DFT results

crystal & case & theory & shortest bond from adsorbate C to surface Ru [Å] & C-H bond length within the adsorbate [Å] \\
\hline
CH3 on EtCp-precovered Ru(0001) (1.9 EtCp/nm²) & 1.59 nm² cell & rev-vdW-DF2 & 2.29 & 1.12 \\